interstitial boron just below the silicon-terminated (112) surface of tetragonal MoSi2, 1.2 × 10¹⁴ B atoms/cm², most stable position down to a depth of 2.15 Å / r²SCAN+rVV10 on rescaled rev-vdW-DF2 geometries (remark: the same calculation in rev-vdW-DF2 missed its lab check on pure metals) / incorporation energy of B with μ_B = E(BH3) − 3/2 E(H2) (gas-phase molecules, negative when exothermic): -0.45 eV / energy relative to adsorbed B: -0.62 eV
subsurface N interstitial at the Al-terminated RuAl(100) surface, 1.4 × 10¹⁴ N atoms/cm², most stable position down to a depth of 2.15 Å / r²SCAN+rVV10 on rescaled rev-vdW-DF2 geometries (remark: the same calculation in rev-vdW-DF2 missed its lab check on pure metals) / incorporation energy of N with μ_N = E(NH3) − 3/2 E(H2) (gas-phase molecules, negative when exothermic): 2.21 eV / energy relative to adsorbed N: 1.91 eV
subsurface chlorine occupying an interstitial position in Ir(111), areal chlorine concentration 1.7 nm⁻², lowest-energy configuration with the atom 2.15–4.3 Å below the surface / RPBE on rescaled rev-vdW-DF2 geometries (remark: the same calculation in rev-vdW-DF2 missed its lab check on pure metals; a whole plane shifted sideways, so it may depend on the slab's size; metastable, as a structure with a displaced host atom lies over 1 eV lower) / reaction energy for HCl(g) → Cl(absorbed) + ½ H2(g) (negative if exothermic): 8.38 eV / energy relative to adsorbed Cl: 8.76 eV
atomic boron occupying a subsurface interstice of aluminum/scandium-terminated Al3Sc(111), areal boron concentration 1.1 nm⁻², lowest-energy configuration with the atom 2.15–4.3 Å below the surface / RPBE on rescaled rev-vdW-DF2 geometries (remark: the same calculation in rev-vdW-DF2 missed its lab check on pure metals; a host atom moved far off its site) / incorporation energy of B with μ_B = E(BH3) − 3/2 E(H2) (gas-phase molecules, negative when exothermic): 0.33 eV / energy relative to adsorbed B: 0.49 eV
atomic phosphorus incorporated interstitially just below the Si-terminated (111) facet of C54 TiSi2, axes a < b < c, 1.5 P atoms/nm², most stable site 2.15 to 4.3 Å deep / rev-vdW-DF2 (remark: this method missed its lab check on pure metals; the clean surface is partly reconstructed; metastable, as a structure with a displaced host atom lies over 1 eV lower) / incorporation energy of P with μ_P = E(PH3) − 3/2 E(H2) (gas-phase molecules, negative when exothermic): 2.38 eV / energy relative to adsorbed P: 3.28 eV
subsurface sulfur occupying an interstitial position in Rh(111), areal sulfur concentration 1.8 nm⁻², lowest-energy configuration with the atom 2.15–4.3 Å below the surface / rev-vdW-DF2 (remark: this method missed its lab check on pure metals) / absorption energy (S referenced to gas-phase H2S − H2, negative = exothermic): 2.05 eV / energy relative to adsorbed S: 4.48 eV
subsurface fluorine occupying an interstitial position in W(110), areal fluorine concentration 1.8 nm⁻², lowest-energy configuration with the atom 2.15–4.3 Å below the surface / RPBE on rescaled rev-vdW-DF2 geometries (remark: the same calculation in rev-vdW-DF2 missed its lab check on pure metals) / reaction energy for HF(g) → F(absorbed) + ½ H2(g) (negative if exothermic): 5.70 eV / energy relative to adsorbed F: 6.60 eV
subsurface interstitial Cl under the Al/Ni-terminated NiAl(110) surface, 1.4 Cl atoms/nm², most stable site 2.15 to 4.3 Å deep / BEEF-vdW on rescaled rev-vdW-DF2 geometries (remark: the same calculation in rev-vdW-DF2 missed its lab check on pure metals) / reaction energy for HCl(g) → Cl(absorbed) + ½ H2(g) (negative if exothermic): 5.83 eV / energy relative to adsorbed Cl: 6.76 eV
subsurface interstitial N under the Pt(111) surface, 2.1 N atoms/nm², most stable site up to 2.15 Å deep / rev-vdW-DF2 (remark: this method missed its lab check on pure metals) / incorporation energy of N with μ_N = E(NH3) − 3/2 E(H2) (gas-phase molecules, negative when exothermic): 1.69 eV / energy relative to adsorbed N: 0.68 eV
subsurface H interstitial at the Si-terminated PtSi(011) surface, axes b < a < c, 1.3 H atoms/nm², most stable site 2.37 to 4.73 Å deep / rev-vdW-DF2 (remark: this method missed its lab check on pure metals) / dissociative absorption energy of gaseous H2 per H atom (negative for exothermic uptake): 1.40 eV
subsurface interstitial P under the Ni-terminated δ-Ni2Si(100) surface, axes b < a < c, 1.9 P atoms/nm², most stable site up to 2.15 Å deep / RPBE on rescaled rev-vdW-DF2 geometries (remark: the same calculation in rev-vdW-DF2 missed its lab check on pure metals; the clean slab may be magnetic; a host atom moved far off its site) / incorporation energy of P with μ_P = E(PH3) − 3/2 E(H2) (gas-phase molecules, negative when exothermic): 0.10 eV
subsurface hydrogen occupying an interstitial position in Pd(111), 1.7 × 10¹⁴ H atoms/cm², most stable position down to a depth of 2.15 Å / RPBE on rescaled rev-vdW-DF2 geometries (remark: the same calculation in rev-vdW-DF2 missed its lab check on pure metals) / dissociative absorption energy of gaseous H2 per H atom (negative for exothermic uptake): -0.09 eV / energy relative to adsorbed H: 0.34 eV
subsurface interstitial Si under the Mo(111) surface, 1.9 Si atoms/nm², most stable site 2.15 to 4.3 Å deep / BEEF-vdW on rescaled rev-vdW-DF2 geometries (remark: the same calculation in rev-vdW-DF2 missed its lab check on pure metals) / absorption energy (Si taken from solid Si, negative if exothermic): 4.59 eV / energy relative to adsorbed Si: 6.15 eV
subsurface interstitial O under the ferromagnetic Ni(111) surface, areal oxygen concentration 2.1 nm⁻², lowest-energy configuration with the atom 2.15–4.3 Å below the surface / BEEF-vdW on rescaled rev-vdW-DF2 geometries (remark: the same calculation in rev-vdW-DF2 missed its lab check on pure metals) / absorption energy (O referenced to gas-phase H2O − H2, negative = exothermic): 2.91 eV / energy relative to adsorbed O: 2.81 eV
subsurface interstitial O under the Si-terminated NiSi2(111) surface, 2.0 O atoms/nm², most stable site 2.58 to 5.16 Å deep / BEEF-vdW on rescaled rev-vdW-DF2 geometries (remark: the same calculation in rev-vdW-DF2 missed its lab check on pure metals; a whole plane shifted sideways, so it may depend on the slab's size) / absorption energy (O referenced to gas-phase H2O − H2, negative = exothermic): 1.32 eV / energy relative to adsorbed O: 1.27 eV
subsurface O interstitial at the Al-terminated Al3Ta(110) surface, 1.4 × 10¹⁴ O atoms/cm², most stable position down to a depth of 2.15 Å / rev-vdW-DF2 (remark: this method missed its lab check on pure metals) / absorption energy (O referenced to gas-phase H2O − H2, negative = exothermic): 0.28 eV / energy relative to adsorbed O: 1.91 eV